First-principles data

Formula; Symmetry; System; Functional; Remark; Result; experiment
a free-standing (101) film of 5 cation layers cut from tetragonal (P42/nmc) HfO2; -; indexed on a 3.6 × 3.6 × 5.2 Å cell, with 1 HF taken up on each face per 45 Å² cell; r2SCAN+rVV10; not checked against measurements; "surface formation energy (mean of both faces, relative to the crystal and free HF at 0 K) 0.7 J/m^2; E_form from bulk monoclinic P21/c and free molecular HF at 0 K 314.2 meV per cation; parent-crystal ΔE vs. bulk monoclinic (P21/c) 127.8 meV per cation; adsorption energy per HF relative to the bare film (negative if favorable) -2.480 eV"; -
a free-standing (001) film of 6 cation layers cut from polar orthorhombic (Pca21) ZrO2; -; polar axis c, 1×2 cell, with 1 × (O²⁻ added on the positive face and O²⁻ taken off on the negative face) per 53 Å² cell; r2SCAN on r2SCAN+rVV10 geometries; not checked against measurements; "surface formation energy (mean of both faces) 1.9 J/m^2; energy measured from that of the bulk P21/c monoclinic structure 569.2 meV per cation; parent-crystal ΔE vs. bulk monoclinic (P21/c) 50.0 meV per cation; vacuum level difference between the polar faces (positive minus negative) -0.61 eV"; -
freestanding Hf0.5Zr0.5O2 membrane with (100) faces and 6 cation layers, derived from the polar oIII polymorph (Pca2_1); -; bare slab strained biaxially to -3%, with c as the polar axis and Hf planes alternating with Zr planes; r2SCAN on r2SCAN+rVV10 geometries; not checked against measurements; "surface formation energy (mean of both faces, relative to the equally strained crystal) 1.7 J/m^2; total energy referenced to the zero-strain bulk monoclinic phase (space group P21/c) 561.6 meV per cation; energy of the equally strained parent crystal relative to the unstrained bulk monoclinic (P21/c) phase 148.0 meV per cation; vacuum level difference between the polar faces (positive minus negative) -0.18 eV"; -
rhodium silicide; Pnma, no. 62; (011)-oriented surface, outer planes as cut: Si2/Rh2/Rh2/Si2 at depths of 0.0/0.7/1.0/1.7 Å, axes: 5.6 × 3.1 × 6.4 Å; optB88-vdW//rev-vdW-DF2; not checked against measurements; surface formation energy 1.6 J/m^2; -
zirconium trialuminide; I4/mmm, no. 139; (101)-oriented surface, outer planes as cut: Al/Al/Al/Al at depths of 0.0/0.5/1.0/1.5 Å, number 1 by rising energy of 2 such terminations, which differ deeper down, axes: 4.0 × 4.0 × 17.3 Å; optB88-vdW//rev-vdW-DF2; not checked against measurements; surface formation energy (at mid-range chemical potentials) 1.6 J/m^2; -
a free-standing (001) film of 7 cation layers cut from rutile (P42/mnm) TiO2; -; bare; LDA on r2SCAN+rVV10 geometries; not checked against measurements; "surface formation energy (mean of both faces) 1.8 J/m^2; magnitude of the vacuum-level offset between the two faces 0.00 eV"; -
nickel disilicide; -; (021)-oriented surface, fluorite-type, no reconstruction, stepped surface with (111) terraces ending in a full Si-Ni-Si layer, edge termination ranked most stable by PBEsol at the midpoint of the chemical potential range, minimum coordination number 6 (on Si), 1 extra Si atom per period with respect to the crystal and its terraces; r2SCAN+rVV10 on rescaled PBEsol geometries; not checked against measurements; surface formation energy (chemical potentials midway between the pure elements' limits) 1.7 J/m^2; -
copper; Fm-3m, no. 225; (210)-oriented surface, unreconstructed (110) vicinal; RPBE on rescaled PBEsol geometries; not checked against measurements; surface formation energy 1.4 J/m^2; Cu (fcc, Fm-3m): mean surface energy = 1.7 J/m²
a free-standing (100) film of 4 cation layers cut from α-PbO2-type (Pbcn) GeO2; -; indexed on a 4.3 × 5.3 × 4.8 Å cell, bare; LDA on r2SCAN+rVV10 geometries; not checked against measurements; "surface formation energy (mean of both faces) 1.9 J/m^2; relative energy E_rel (bulk P42/mnm rutile = 0) 850.5 meV per cation; energy of the parent bulk crystal relative to bulk rutile (P42/mnm) 91.3 meV per cation; magnitude of the vacuum-level offset between the two faces 0.00 eV"; -